Simulation summary

| Compound | System | Method | Remark | Bader charge of the reacting In atom at the transition state [e] | Bader charge of the reacting P atom at the transition state [e] | Bader charge of the reacting Sb atom at the transition state [e] | Bader charge of the reacting H atom at the transition state [e] |
|---|---|---|---|---|---|---|---|
| clean InP(001)-(2×4) mixed-dimer reconstruction | reaction SbH3(g) → SbH2* + H* (dissociative adsorption; SbH2 goes to the In atom and H to the P atom) at the two atoms of one dimer (bare In and bare P), in-plane supercell area of 2.77 nm² | r²SCAN+rVV10 | charges from the smooth valence density | 0.49 | -0.63 | 0.43 | -0.07 |